| formula | symmetry | functional | formation energy per atom [eV per atom] |
|---|---|---|---|
| orthorhombic SbSCl | Pnma | r2SCAN+rVV10 | -0.7 |
| trigonal Ra₃P₆O₆N₈ | P3̄ | r2SCAN | -1.8 |
| rhombohedral cobalt gold telluride CoAuTe₂ | R3̄m | r2SCAN | -0.1 |
| orthorhombic barium manganese tin selenide Ba₂MnSnSe₅ | Cmc2₁ | r2SCAN+rVV10 | -1.4 |